Calculations on Sc$_2$SnSe$_4$ in C2/m, #12 with BLYP yield a calculated smallest direct gap of 1.080 eV.

Calculations on Ti$_2$Sn$_3$S$_{10}$ in P$\bar{3}$m1, #164 (with the lattice vectors of Hf$_2$Sn$_3$S$_{10}$) with r2SCAN+rVV10 yield a calculated smallest direct gap of 0.832 eV.